Within binary-encounter-Bethe (BEB) theory on G0W0 levels//ωB97X-D3(BJ), gaseous VO(OH)2 (name: dihydroxooxovanadium) (remark: not checked against measurements) is found to have a total electron-impact ionization cross section at 10 eV of 0.0199 Å², a total electron-impact ionization cross section at 12 eV of 0.0905 Å², a total electron-impact ionization cross section at 15 eV of 0.939 Å², a total electron-impact ionization cross section at 20 eV of 2.76 Å², a total electron-impact ionization cross section at 30 eV of 5.43 Å² and a total electron-impact ionization cross section at 50 eV of 8.02 Å². gaseous SiFI2 (name: fluorodiiodosilyl radical) was studied in binary-encounter-Bethe (BEB) theory on G0W0 levels//ωB97X-D3(BJ) (remark: not checked against measurements), where its total electron-impact ionization cross section at 10 eV equals 0.141 Å², its total electron-impact ionization cross section at 12 eV equals 1.42 Å², its total electron-impact ionization cross section at 15 eV equals 4.00 Å², its total electron-impact ionization cross section at 20 eV equals 7.56 Å², its total electron-impact ionization cross section at 30 eV equals 11.9 Å² and its total electron-impact ionization cross section at 50 eV equals 14.5 Å². gaseous PtCl (name: platinum monochloride) was studied in binary-encounter-Bethe (BEB) theory on Hartree-Fock orbitals with an ωB97M-V threshold (remark: not checked against measurements), where its total electron-impact ionization cross section at 10 eV equals 0.0603 Å². gaseous In(hfac) (name: (hexafluoroacetylacetonato)indium) was studied in binary-encounter-Bethe (BEB) theory on Hartree-Fock orbitals with an ωB97M-V threshold (remark: not checked against measurements), where its total electron-impact ionization cross section at 10 eV equals 0.115 Å², its total electron-impact ionization cross section at 12 eV equals 0.734 Å² and its total electron-impact ionization cross section at 15 eV equals 1.69 Å². Within binary-encounter-Bethe (BEB) theory on G0W0 levels//ωB97X-D3(BJ), gaseous MgH(NH2) (name: amidohydridomagnesium) (remark: not checked against measurements) is found to have a total electron-impact ionization cross section at 10 eV of 0.168 Å², a total electron-impact ionization cross section at 12 eV of 0.781 Å², a total electron-impact ionization cross section at 15 eV of 1.88 Å², a total electron-impact ionization cross section at 20 eV of 3.51 Å², a total electron-impact ionization cross section at 30 eV of 5.34 Å² and a total electron-impact ionization cross section at 50 eV of 6.48 Å². Within binary-encounter-Bethe (BEB) theory on G0W0 levels//ωB97X-D3(BJ), gaseous AsCl2(NEt2) (name: dichloro(diethylamino)arsine) (remark: not checked against measurements) is found to have a total electron-impact ionization cross section at 10 eV of 0.104 Å², a total electron-impact ionization cross section at 12 eV of 0.842 Å², a total electron-impact ionization cross section at 15 eV of 3.56 Å², a total electron-impact ionization cross section at 20 eV of 9.29 Å², a total electron-impact ionization cross section at 30 eV of 17.3 Å² and a total electron-impact ionization cross section at 50 eV of 23.6 Å². gaseous CH2FCF2 (name: 1,1,2-trifluoroethyl radical) was studied in binary-encounter-Bethe (BEB) theory on G0W0 levels//ωB97X-D3(BJ) (remark: not checked against measurements), where its total electron-impact ionization cross section at 10 eV equals 0.00163 Å², its total electron-impact ionization cross section at 12 eV equals 0.0844 Å², its total electron-impact ionization cross section at 15 eV equals 0.272 Å², its total electron-impact ionization cross section at 20 eV equals 1.18 Å², its total electron-impact ionization cross section at 30 eV equals 3.50 Å² and its total electron-impact ionization cross section at 50 eV equals 6.07 Å². Within binary-encounter-Bethe (BEB) theory on G0W0 levels//ωB97X-D3(BJ), gaseous Zr(CH2tBu)Cl3 (name: trichloro(neopentyl)zirconium) (remark: not checked against measurements) is found to have a total electron-impact ionization cross section at 10 eV of 0.0239 Å², a total electron-impact ionization cross section at 12 eV of 0.367 Å², a total electron-impact ionization cross section at 15 eV of 3.77 Å², a total electron-impact ionization cross section at 20 eV of 10.8 Å², a total electron-impact ionization cross section at 30 eV of 20.3 Å² and a total electron-impact ionization cross section at 50 eV of 27.6 Å². gaseous BMe3(thf) (name: trimethyl(tetrahydrofuran)boron) was studied in binary-encounter-Bethe (BEB) theory on G0W0 levels//ωB97X-D3(BJ) (remark: not checked against measurements), where its total electron-impact ionization cross section at 10 eV equals 0.0272 Å², its total electron-impact ionization cross section at 12 eV equals 0.616 Å², its total electron-impact ionization cross section at 15 eV equals 3.10 Å², its total electron-impact ionization cross section at 20 eV equals 8.64 Å², its total electron-impact ionization cross section at 30 eV equals 16.9 Å² and its total electron-impact ionization cross section at 50 eV equals 23.6 Å². Within binary-encounter-Bethe (BEB) theory on G0W0 levels//ωB97X-D3(BJ), gaseous AlBr3(PMe3) (name: tribromo(trimethylphosphine)aluminium) (remark: not checked against measurements) is found to have a total electron-impact ionization cross section at 10 eV of 0.0288 Å², a total electron-impact ionization cross section at 12 eV of 1.83 Å², a total electron-impact ionization cross section at 15 eV of 6.05 Å², a total electron-impact ionization cross section at 20 eV of 13.2 Å², a total electron-impact ionization cross section at 30 eV of 22.3 Å² and a total electron-impact ionization cross section at 50 eV of 28.4 Å². gaseous CBr2I (name: dibromoiodomethyl radical) was studied in binary-encounter-Bethe (BEB) theory on G0W0 levels//ωB97X-D3(BJ) (remark: not checked against measurements), where its total electron-impact ionization cross section at 10 eV equals 0.213 Å², its total electron-impact ionization cross section at 12 eV equals 1.38 Å², its total electron-impact ionization cross section at 15 eV equals 4.02 Å², its total electron-impact ionization cross section at 20 eV equals 8.02 Å², its total electron-impact ionization cross section at 30 eV equals 12.8 Å² and its total electron-impact ionization cross section at 50 eV equals 15.7 Å². Within binary-encounter-Bethe (BEB) theory on G0W0 levels//ωB97X-D3(BJ), gaseous MgCp(OSiMe3) (name: (cyclopentadienyl)(trimethylsiloxo)magnesium) (remark: not checked against measurements) is found to have a total electron-impact ionization cross section at 10 eV of 0.341 Å², a total electron-impact ionization cross section at 12 eV of 1.61 Å², a total electron-impact ionization cross section at 15 eV of 4.82 Å², a total electron-impact ionization cross section at 20 eV of 11.5 Å², a total electron-impact ionization cross section at 30 eV of 20.9 Å² and a total electron-impact ionization cross section at 50 eV of 28.1 Å². Within binary-encounter-Bethe (BEB) theory on G0W0 levels//ωB97X-D3(BJ), gaseous Ti(NMe2)2(OH)2 (name: bis(dimethylamido)dihydroxotitanium) (remark: not checked against measurements) is found to have a total electron-impact ionization cross section at 10 eV of 0.514 Å², a total electron-impact ionization cross section at 12 eV of 1.39 Å², a total electron-impact ionization cross section at 15 eV of 3.86 Å², a total electron-impact ionization cross section at 20 eV of 9.37 Å², a total electron-impact ionization cross section at 30 eV of 17.3 Å² and a total electron-impact ionization cross section at 50 eV of 24.0 Å². Within binary-encounter-Bethe (BEB) theory on Hartree-Fock orbitals with an ωB97M-V threshold, gaseous PtF(acac) (name: (acetylacetonato)fluoroplatinum) (remark: not checked against measurements) is found to have a total electron-impact ionization cross section at 10 eV of 0.190 Å², a total electron-impact ionization cross section at 12 eV of 0.631 Å², a total electron-impact ionization cross section at 15 eV of 1.90 Å², a total electron-impact ionization cross section at 20 eV of 5.39 Å², a total electron-impact ionization cross section at 30 eV of 11.5 Å² and a total electron-impact ionization cross section at 50 eV of 17.3 Å². gaseous Sb(SiH3)3 (name: tris(silyl)antimony) was studied in binary-encounter-Bethe (BEB) theory on G0W0 levels//ωB97X-D3(BJ) (remark: not checked against measurements), where its total electron-impact ionization cross section at 10 eV equals 0.285 Å², its total electron-impact ionization cross section at 12 eV equals 1.68 Å², its total electron-impact ionization cross section at 15 eV equals 4.94 Å², its total electron-impact ionization cross section at 20 eV equals 10.2 Å², its total electron-impact ionization cross section at 30 eV equals 16.5 Å² and its total electron-impact ionization cross section at 50 eV equals 19.6 Å². Within binary-encounter-Bethe (BEB) theory on G0W0 levels//ωB97X-D3(BJ), gaseous [CuBr]2 (name: copper monobromide dimer) (remark: not checked against measurements) is found to have a total electron-impact ionization cross section at 10 eV of 0.115 Å², a total electron-impact ionization cross section at 12 eV of 0.846 Å², a total electron-impact ionization cross section at 15 eV of 2.58 Å², a total electron-impact ionization cross section at 20 eV of 5.13 Å², a total electron-impact ionization cross section at 30 eV of 8.74 Å² and a total electron-impact ionization cross section at 50 eV of 12.3 Å². gaseous WH2 (name: tungsten dihydride) was studied in binary-encounter-Bethe (BEB) theory on Hartree-Fock orbitals with an ωB97M-V threshold (remark: not checked against measurements), where its total electron-impact ionization cross section at 10 eV equals 0.378 Å², its total electron-impact ionization cross section at 12 eV equals 1.09 Å² and its total electron-impact ionization cross section at 15 eV equals 2.56 Å². Within binary-encounter-Bethe (BEB) theory on G0W0 levels//ωB97X-D3(BJ), gaseous MoI3 (name: molybdenum triiodide) (remark: not checked against measurements) is found to have a total electron-impact ionization cross section at 10 eV of 0.371 Å², a total electron-impact ionization cross section at 12 eV of 2.65 Å², a total electron-impact ionization cross section at 15 eV of 7.20 Å², a total electron-impact ionization cross section at 20 eV of 12.7 Å², a total electron-impact ionization cross section at 30 eV of 18.9 Å² and a total electron-impact ionization cross section at 50 eV of 22.0 Å². gaseous PtI2 (name: platinum diiodide) was studied in binary-encounter-Bethe (BEB) theory on G0W0 levels//ωB97X-D3(BJ) (remark: not checked against measurements), where its total electron-impact ionization cross section at 10 eV equals 0.140 Å², its total electron-impact ionization cross section at 12 eV equals 1.91 Å², its total electron-impact ionization cross section at 15 eV equals 5.22 Å², its total electron-impact ionization cross section at 20 eV equals 9.55 Å², its total electron-impact ionization cross section at 30 eV equals 14.5 Å² and its total electron-impact ionization cross section at 50 eV equals 17.5 Å². gaseous Pd(OAc) (name: (acetato)palladium) was studied in binary-encounter-Bethe (BEB) theory on G0W0 levels//ωB97X-D3(BJ) (remark: not checked against measurements), where its total electron-impact ionization cross section at 10 eV equals 0.106 Å², its total electron-impact ionization cross section at 12 eV equals 0.893 Å², its total electron-impact ionization cross section at 15 eV equals 2.56 Å², its total electron-impact ionization cross section at 20 eV equals 5.68 Å², its total electron-impact ionization cross section at 30 eV equals 10.0 Å² and its total electron-impact ionization cross section at 50 eV equals 13.8 Å². Within binary-encounter-Bethe (BEB) theory on G0W0 levels//ωB97X-D3(BJ), gaseous SiBr(OMe)2 (name: bromodimethoxosilicon) (remark: not checked against measurements) is found to have a total electron-impact ionization cross section at 10 eV of 0.179 Å², a total electron-impact ionization cross section at 12 eV of 0.719 Å², a total electron-impact ionization cross section at 15 eV of 2.55 Å², a total electron-impact ionization cross section at 20 eV of 6.11 Å², a total electron-impact ionization cross section at 30 eV of 11.3 Å² and a total electron-impact ionization cross section at 50 eV of 15.6 Å². Within binary-encounter-Bethe (BEB) theory on Hartree-Fock orbitals with an ωB97M-V threshold, gaseous MgCpCl (name: chloro(cyclopentadienyl)magnesium) (remark: not checked against measurements) is found to have a total electron-impact ionization cross section at 10 eV of 0.248 Å², a total electron-impact ionization cross section at 12 eV of 1.07 Å², a total electron-impact ionization cross section at 15 eV of 2.94 Å², a total electron-impact ionization cross section at 20 eV of 6.46 Å², a total electron-impact ionization cross section at 30 eV of 11.4 Å² and a total electron-impact ionization cross section at 50 eV of 15.3 Å². gaseous PtBr2(CO)2 (name: dibromodicarbonylplatinum) was studied in binary-encounter-Bethe (BEB) theory on Hartree-Fock orbitals with an ωB97M-V threshold (remark: not checked against measurements), where its total electron-impact ionization cross section at 10 eV equals 0.0648 Å² and its total electron-impact ionization cross section at 12 eV equals 1.01 Å². gaseous SiH2(OSiMe3) (name: dihydrido(trimethylsiloxo)silicon) was studied in binary-encounter-Bethe (BEB) theory on G0W0 levels//ωB97X-D3(BJ) (remark: not checked against measurements), where its total electron-impact ionization cross section at 10 eV equals 0.255 Å², its total electron-impact ionization cross section at 12 eV equals 0.758 Å², its total electron-impact ionization cross section at 15 eV equals 2.50 Å², its total electron-impact ionization cross section at 20 eV equals 6.93 Å², its total electron-impact ionization cross section at 30 eV equals 13.0 Å² and its total electron-impact ionization cross section at 50 eV equals 17.7 Å².